With optB88-vdW//rev-vdW-DF2, we obtain for the reaction RhCp(CO)2* + H* → Rh(CO)2* + CpH* on Rh(111) precovered with 12.7 H per nm² (periodic surface cell of 1.57 square nanometres) (remark: the same calculation in rev-vdW-DF2 missed its lab check on clean surfaces' barriers; the barrier may be too high, as the path starts above the reactants' lowest state; no saddle was found on the path) an Ea along the proposed path (from separately adsorbed reactants) of 2.27 eV.
Calculations on AlI_ads + H_ads → Al_ads + HI_ads on the (321) surface of molybdenum with r²SCAN+rVV10//rev-vdW-DF2 (remark: the same calculation in rev-vdW-DF2 missed its lab check; no saddle, and the path may rise further; the top lies below the separated reactants or products) yield an Ea along the proposed path (from separately adsorbed reactants) of 1.96 eV.